DFT results

ThPo$_2$Br$_2$ (#12) | r2SCAN+rVV10 | mean atomic volume 35.7 Å^3/atom
HfMn$_3$Ba$_4$O$_{12}$ (#166) | r2SCAN+U | mean atomic volume 13.3 Å^3/atom